amorphous indium-gallium oxide (1:2 In:Ga), O atom (bonded to 1 In and 2 Ga; 2.70 Å from the defect) at interstitial H (charge -1; as a hydroxyl; nearest metals Ga at 2.4 Å, In at 2.5 Å, In at 2.8 Å, Ga at 2.9 Å and Ga at 3.0 Å) by HSE06 on r2SCAN geometries (remark: such values missed their lab check; a learned potential made the glass; it may ionize in a larger cell; metals trap two of the electrons, and in HSE06 such forms are almost never as stable as charge +1) => NQCC C_Q for ¹⁷O 5.51 MHz
amorphous In-Ga oxide (In:Ga = 2:1), O atom (bonded to 1 In and 2 Ga; 2.85 Å from the defect) at an O vacancy holding one H (charge +1; as H on metal; the missing O was bonded to 1 In and 2 Ga; nearest metals Ga at 2.1 Å, Ga at 2.5 Å, In at 3.1 Å, Ga at 3.2 Å and Ga at 3.6 Å) by HSE06 on r2SCAN geometries (remark: such values missed their lab check; a learned potential made the glass) => NQCC C_Q for ¹⁷O 5.87 MHz
step in which surface-bound Al(N(CH3)2)3 and ScCl3 react to leave Al(N(CH3)2)3Cl and ScCl2 bound to the (111) face of Al3Sc terminated by aluminum and scandium by RPBE//rev-vdW-DF2 => transition-state energy relative to the separately adsorbed reactants 1.37 eV
InP(001) 2×2 surface under H coverage, neutral As atom on P's site, one H on each dimer, 1.39 nm² cell by r2SCAN+rVV10 (remark: this method missed its lab check) => segregation energy from the ninth atomic layer to the top atomic layer (a covered site) (negative if favourable) 0.22 eV, segregation energy from the ninth atomic layer to the top atomic layer (a threefold site next to one anion) (negative if favourable) -0.18 eV, segregation energy from the ninth atomic layer to the third atomic layer (negative if favourable) -0.15 eV, segregation energy from the ninth atomic layer to the fifth atomic layer (negative if favourable) -0.01 eV, segregation energy from the ninth atomic layer to the seventh atomic layer (negative if favourable) -0.03 eV
amorphous InGaZnO4 with an amorphous HfO2 overlayer, model's 2 O atoms bonded to two Ga and two In in the amorphous InGaZnO4 in a stack by PBEsol on HSE06 geometries (remark: atoms' shifts narrowly missed their lab check; one small model of the interface) => average O 1s binding-energy shift in the initial-state approximation, referenced to the mean of the oxygen atoms inside the amorphous InGaZnO4 0.24 eV, initial-state O 1s XPS shift (minimum, referenced to the average peak position inside the amorphous InGaZnO4 film) 0.21 eV, highest initial-state O 1s CLS from the average line in the interior of the amorphous InGaZnO4 0.28 eV
organosilicate glass (SiCOH) with CH2 as a quarter of its bridges (modelled as Si32C16O48H32), reaction Si-C + H2 → Si-H + H-C of one molecule with one Si-C bond, at one 1.88 Å bond picked for a low transition state, with the attacked Si bonded to 1 O and 3 C, and the leaving C to 2 H and 2 Si at angles of 107°, 108° and 117° to the bond by r2SCAN+rVV10 (remark: not checked against measurements; the glass is a bond-switching model) => ΔE(free molecule + empty glass → pre-reaction complex) -0.01 eV
amorphous indium-zinc oxide (1:1 In:Zn), H atom (neighbours In at 1.83 Å (which has 4 O), In at 2.12 Å (5 O); nearest O at 2.71 and 2.72 Å) at an O vacancy holding two H (charge +1; as two H on metals; the missing O was bonded to 2 In and 1 Zn; nearest metals Zn at 1.8 Å, In at 2.1 Å, In at 2.2 Å, In at 3.2 Å and In at 3.4 Å) by HSE06 on r2SCAN geometries (remark: a learned potential made the glass; the structure isn't a minimum in HSE06; this form is never the stable one in HSE06) => A_iso(¹H) 118 MHz, ¹H hyperfine coupling tensor principal component (smallest in magnitude) 116 MHz, ¹H A-tensor principal value (middle by absolute value) 117 MHz, strongest principal hyperfine coupling to the hydrogen-1 nucleus 121 MHz
gaseous MgCl(SMe)⁻, doublet, anion of: chloro(methanethiolato)magnesium by ωB97X-D3(BJ) => R_Mg–Cl 2.315 Å, R_Mg–S 2.378 Å, θ_Cl-Mg-S 114 deg